DFT results

* trigonal C2 Ge3 Hg1 (#156): DFT-PBEsol DOS near E_F (about ±0.2 eV) 0.285 states/eV per atom
* tetragonal Al1 Mn1 Pd2 (#139): PBEsol+DMFT largest local d moment surviving at long times in the paramagnet 3.773 Bohr magnetons, instantaneous d-shell moment (maximum over sites) 3.879 Bohr magnetons